First-principles data

- Si (space group Fd$\bar{3}$m), N substituting for Si at the (111) coherent twin boundary, charge +1, relative to its site in the bulk: HSE06 on r²SCAN geometries (VASP) (remark: not checked against measurements) site energy (1.2 Å from the fault's middle, in hexagonal stacking) 0.008 eV, site energy (2.0 Å from the fault's middle, in cubic stacking) -0.005 eV, site energy (5.1 Å from the fault's middle, in cubic stacking) -0.002 eV
- amorphous InGaZnO$_{4}$ with a low mass density of 5.53 g cm⁻³, O atom (bonded to 2 In and 1 Zn at 1.93 to 2.11 Å), defect-free, quenched sample 3: r²SCAN with semicore states (remark: such values missed their lab check; a learned potential made the glass) quadrupole coupling C_Q of ¹⁷O 5.21 MHz
- SiO2 (space group P3121), α-quartz structure, in tension along [0001], other stresses relaxed: RPBE true tensile stress (at 27.5% tensile strain) 41.6 GPa, true tensile stress (at 30% tensile strain) 46.4 GPa, true tensile stress (at 32.5% tensile strain) 51.2 GPa, true tensile stress (at 35% tensile strain) 55.8 GPa, true tensile stress (at 37.5% tensile strain) 60.3 GPa, true tensile stress (at 40% tensile strain) 64.4 GPa
- HfO2 (space group P21/c), cleavage on the (100) plane, baddeleyite structure, axes a < b < c, β = 100°, cut between atomic planes 0.72 Å apart, with O outermost on both sides: r2SCAN meta-GGA (remark: on a k-mesh that may miss the band edges) theoretical band gap (at a rigid opening of 0.15 Å) 4.18 eV, theoretical band gap (at a rigid opening of 0.3 Å) 3.90 eV, theoretical band gap (at a rigid opening of 0.45 Å) 3.70 eV, theoretical band gap (at a rigid opening of 0.6 Å) 3.57 eV, theoretical band gap (at a rigid opening of 0.8 Å) 3.45 eV, theoretical band gap (at a rigid opening of 1.05 Å) 3.38 eV
- amorphous In-Zn-O with In:Zn = 1:3, Zn atom (bonded to 4 O; 3.98 Å from the defect) at interstitial H (charge +1; as a hydroxyl; nearest metals Zn at 2.5 Å, Zn at 2.5 Å, Zn at 2.6 Å, Zn at 2.6 Å and Zn at 2.6 Å): HSE06 on r²SCAN geometries (remark: such values missed their lab check; a learned potential made the glass; includes a lasting rearrangement of the glass) quadrupole coupling C_Q of ⁶⁷Zn 24.5 MHz
- (2×2)-O/Ru(0001) with 1/4 ML of O at hcp sites, reaction BuSH → SBu* + H* (by S-H scission, with the H going to the surface's O; BuSH = butanethiol), 1.01 nm² cell: RPBE//r²SCAN+rVV10 (remark: r2SCAN+rVV10 missed its lab check on barriers) activation barrier (from the adsorbed state) 0.58 eV, transition-state energy (relative to the separated reactants) 0.23 eV
- gaseous SnCl2: ωB97X-D3(BJ) dipole moment 3.31 D
- β-Si3N4 (space group P63/m), Au on Si's site, net spin 2 μB at charge +1 and 1 μB at charge 0: HSE06 hybrid DFT (remark: the spin is unsure) mass-weighted displacement ΔQ between the charge states (+1/0) 1.08 amu^½ Å, largest displacement of an atom between the charge states (+1/0) 0.13 Å
- bare Cu(111) versus methylated amorphous SiO$_{2}$ (a model of SiOCH), with 2.8 Si-CH$_{3}$ and 1.4 OH per nm², initial uptake of bis(ethylcyclopentadienyl)ruthenium after the inhibitor (tert-butyl)(dimethylamino)dimethylsilane (100 Pa; a layer with a one-molecule gap in each cell wherever it stays, which leaves SiOCH with none), precursor at 10 Pa: transition-state theory on r²SCAN+rVV10 (no better than guessing on published processes) (remark: this method missed its lab check on sticking probabilities; first steps on ideal surfaces, not a film's selectivity; one patch of a glass that a learned potential made; the slab may have a lower form; this approach missed its lab check on selectivity; uptake on Cu(111) may be too high; uptake on SiOCH may be too high) log10 of the uptake rate on Cu(111) over that on SiOCH (250 °C) 15.8, log10 of the uptake rate on Cu(111) over that on SiOCH (350 °C) 12.6
- AlN, Se dopant on a N site (SeN), charge -1: DFT (PBEsol) on-site force constant of Se (softest direction) 14.9 eV/Å², on-site force constant of Se (intermediate direction) 17.7 eV/Å², on-site force constant of Se (stiffest direction) 18.0 eV/Å²
- S adsorbed on clean Mo(100), coverage 10.1 nm⁻², removal of one surface atom as Mo(g), 0.79 nm² cell: r²SCAN+rVV10 (remark: not checked against measurements; an upper bound; r2SCAN+rVV10's magnetism here may be an artefact) removal energy (at the easiest site found, with any ligands taken from the surface) 6.87 eV
- dissociation of H from adsorbed SiH$_{3}$OC(CH$_{3}$)(CHC(CH$_{3}$)(O)), leaving SiH$_{2}$OC(CH$_{3}$)(CHC(CH$_{3}$)(O))* with H* also adsorbed, at Ir(211): RPBE//rev-vdW-DF2 (remark: it probably has a faster way to split; the saddle is mainly another motion than the bond's breaking) energy of the transition state relative to the gas-phase reactant -0.68 eV